Computed values

crystal & space group & system & theory & remark & result & observed \\
\hline
monoclinic Y6ScInN8 & C2/m, monoclinic & - & PBEsol & - & hole effective mass m_h* harmonically averaged over directions 0.513 m_0 & - \\
tetragonal Ge2HfSiO6 & P4/mmm, tetragonal & - & PBE & doubtful & hole effective mass m_h* harmonically averaged over directions 1.520 m_0 & - \\
trigonal MoNb3S4Se4 & P3m1, trigonal & - & PBE+D3(BJ) & - & net spin moment 0.0 μ_B/atom & - \\
orthorhombic GeSi5 & Imm2, orthorhombic & at 2 GPa & Tersoff (force field) & without LO-TO splitting & highest phonon wavenumber at q = 0 (without LO–TO splitting) 546 cm^-1 & - \\
orthorhombic TaNb5P6 & Imm2, orthorhombic & biaxial ε_∥ = +1.2%, (010) plane & LDA & - & DOS near E_F (about ±0.4 eV) 0.278 states/eV per atom & - \\
cubic lanthanum aluminum oxide & - & biaxial ε_∥ = +2.4%, (001) plane & PBE & - & conduction-band effective mass 0.55 m_0 & - \\
tetragonal CoPdSi2 & P4mm, tetragonal & - & PBE & doubtful: it includes the strain energy of another functional's geometry & E_f -0.4 eV/atom & - \\
aluminum trichloride & - & freestanding sheet, biaxial strain ε_∥ = +2% & PBEsol & - & lowest zone-center optical phonon frequency (negative if imaginary) 103.5 cm^-1 & - \\
monoclinic Na2PbGeS4 & C2/m, monoclinic & - & PET-OMat-S (machine-learned potential) & - & Hill shear modulus 19.12 GPa; Hill-averaged Young's modulus 45.34 GPa; Poisson's ratio from the Hill-averaged bulk and shear moduli 0.186; isotropic aggregate V_P 3.439 km s⁻¹; polycrystalline transverse sound velocity 2.136 km s⁻¹; elastic-constant Debye temperature T_D 248.3 K & - \\
K2NiF4-type Sr2VO4 & - & - & PBEsol & - & net spin moment 0.1 μ_B/atom & - \\
trigonal In2GaAlO4 & P-3m1, trigonal & - & PBEsol & doubtful & c44 51.54 GPa; Poisson's ratio from the Hill-averaged bulk and shear moduli 0.261; isotropic aggregate V_P 6.284 km s⁻¹; polycrystalline transverse sound velocity 3.576 km s⁻¹; elastic-constant Debye temperature T_D 514.4 K & - \\
trigonal Ru3PtNi3Ge4 & P3m1, trigonal & - & MACE-MPA-0 (machine-learned potential) & - & Hill shear modulus 43.52 GPa; Hill-averaged Young's modulus 121.5 GPa; c11 285.3 GPa; c12 198.5 GPa; c13 147.4 GPa; c33 231.1 GPa & - \\
tetragonal InGaAl2N4 & P-42m, tetragonal & biaxial ε_∥ = +4.5%, (100) plane & r2SCAN & - & calculated E_g 2.1 eV & - \\
monoclinic Pd2Ni2SiGe3 & Pm, monoclinic & - & PBE & - & smallest first-neighbour distance of nickel 2.281 Å; maximum distance from Ni to its first-shell neighbors 3.039 Å & - \\
trigonal LiAg2H6 & P321, trigonal & biaxial ε_∥ = +1.5%, (10-10) plane & LDA & - & DOS near E_F (about ±0.2 eV) 0.110 states/eV per atom; energy difference ΔE with respect to the unstrained lattice 1.075 meV per atom; average in-plane stress (tensile positive) 1.366 GPa & - \\
MgZnO2 & R-3m & -0.5% biaxial strain in the (0001) plane & MACE-MPA-0 (machine-learned potential) & without LO-TO splitting & highest phonon wavenumber at q = 0 (without LO–TO splitting) 517 cm^-1 & - \\
orthorhombic W2MoO9 & Cmmm, orthorhombic & +2.25% [100]/[010] shear strain & PBE & doubtful: the gap is so narrow that the bands may be inverted & hole effective mass m_h* harmonically averaged over directions 1.757 m_0 & - \\
orthorhombic MnFeSiO4 & P212121, orthorhombic & - & r2SCAN & - & largest local spin magnetic moment μ_spin 4.540 Bohr magnetons & - \\
monoclinic SnSiO4 & P21/c, monoclinic & at 5 GPa & PET-OMAD-S+D3(BJ) (machine-learned potential) & - & mean atomic volume 9 Å3/atom & - \\
cubic cadmium(II) fluoride & - & constrained to the CaF2 lattice & SevenNet-0 (machine-learned potential) & - & isotropic aggregate V_P 4.237 km s⁻¹; polycrystalline transverse sound velocity 1.728 km s⁻¹; elastic-constant Debye temperature T_D 241.6 K & unstrained CdF2 (fluorite, Fm-3m): longitudinal speed of sound 4.838 km/s (295 K, Hill average of single-crystal constants, ultrasonic pulse), transverse speed of sound 2.26 km/s (295 K, Hill average of single-crystal constants, ultrasonic pulse), Debye temperature 337 K (from elastic constants) \\
monoclinic CoPt2NiSi4 & Pm, monoclinic & - & MACE-MPA-0 (machine-learned potential) & - & E_f -0.6 eV/atom & - \\
hexagonal GeSiC2 & P-6m2, hexagonal & at 8 GPa & rev-vdW-DF2 & - & mean atomic volume 13 Å3/atom & - \\
In5PAs4 & Cm & - & r2SCAN & doubtful: the gap is so narrow that the bands may be inverted & conduction-band effective mass 0.02 m_0 & - \\
Ba2LaNbO6 & C2/m & - & PET-OMAD-S (machine-learned potential) & - & lowest zone-center optical phonon frequency (negative if imaginary) 63.47 cm^-1 & - \\
BaSrZr2O6 & P4/mmm & - & PBE0@PBE & - & calculated E_g 5.8 eV & - \\
SnGeSi & P3m1 & -3% uniaxial strain along [11-20], other dimensions held & PET-OMAD-S (machine-learned potential) & - & energy difference ΔE with respect to the unstrained lattice 7.867 meV per atom; axial stress under uniaxial loading (tensile positive) -3.368 GPa & - \\
cubic lead nickel tungstate & Fm-3m, cubic & +2% [001] uniaxial strain, lateral dimensions fixed & r2SCAN & doubtful & hole effective mass m_h* harmonically averaged over directions 0.711 m_0 & - \\
trigonal ZrSnS3Se & P3m1, trigonal & uniaxially strained by +1.5% along [1-100] & GW (G₀W₀@LDA) & - & calculated direct gap E_g,dir 1.726 eV & - \\
CsCl-type LiHg & Pm-3m & -0.75% uniaxial strain along [110] & PBE & - & DOS near E_F (about ±0.2 eV) 0.298 states/eV per atom; avg. Fermi velocity v_F 12.09 10⁵ m/s; energy difference ΔE with respect to the unstrained lattice 0.148 meV per atom; axial stress under uniaxial loading (tensile positive) -0.370 GPa & - \\
cubic calcium difluoride & Fm-3m, cubic & +4.5% [001]/[110] shear strain & SevenNet-l3i5 (machine-learned potential) & - & energy difference ΔE with respect to the unstrained lattice 2.494 meV per atom; shear component of the stress tensor 1.272 GPa & - \\
W2TiVO8 & Immm & -1.2% biaxial strain in the (001) plane & r2SCAN & not the ground state & calculated E_g 0.0 eV & - \\
CuPt-ordered In2PAs & - & - & PBEsol & doubtful: the gap is so narrow that the bands may be crossed or inverted & calculated E_g 0.0 eV & - \\